Calculated properties

formula	space group	system	functional	remark	result
NiTeS	P3m1	-	r2SCAN+D3(BJ)	-	D(E) averaged from about 0.2 eV below to about 0.2 eV above E_F 0.412 states/eV per atom; ⟨v_F⟩ 5.135 10⁵ m/s
Sr5Au2Sn5	C2/m	point defect Sr_Sn⁰ (8-fold site), 36-site supercell, all Δμ = 0 relative to the elemental phases	rev-vdW-DF2	doubtful: a label or description may not fit the structure that was computed	defect formation energy 1.1 eV
Sn2STe	Pmc21	(010)-oriented surface, 13.8 Å thick layer	PET-OMAD-S (machine-learned potential)	doubtful: the cells may differ in a second way, such as a distortion that only some of them made, so their differences needn't come from the stated change	surface energy 0.3 J m-2
Fe2RhPd	P4/mmm	point defect Pt_Pd, 1 of 8 replaced	GGA-PBEsol	-	a-axis length 2.700 Å; lattice constant c 7.074 Å; ⟨d⟩ from the doped site to its 12 NNs 2.661 Å; ΔV_atom/V_atom 0.060 %